Computed values

Task: estimate the transition-state theory on optB88-vdW//r2SCAN+rVV10 (no better than guessing on published processes) result for the initial uptake of (cyclopentadienyl)trimethoxohafnium with no inhibitor on pristine Cu(111) compared to a-Ta2O5 with a surface OH density of 4.7 per nm² (precursor partial pressure 10 Pa) (remark: r2SCAN+rVV10 missed its lab check on sticking probabilities; first steps on ideal surfaces, not a film's selectivity; one patch of a glass that a learned potential made; the limits are for a further step that takes 1 s or no time; the slab has a lower form; this approach missed its lab check on selectivity).
Answer: lower limit of log10 of the uptake rate on Cu(111) over that on Ta2O5 (150 °C) -6.0, lower limit of log10 of the uptake rate on Cu(111) over that on Ta2O5 (250 °C) -8.6, lower limit of log10 of the uptake rate on Cu(111) over that on Ta2O5 (350 °C) -10.5, upper limit of log10 of the uptake rate on Cu(111) over that on Ta2O5 (150 °C) -4.4, upper limit of log10 of the uptake rate on Cu(111) over that on Ta2O5 (250 °C) -5.1 and upper limit of log10 of the uptake rate on Cu(111) over that on Ta2O5 (350 °C) -5.5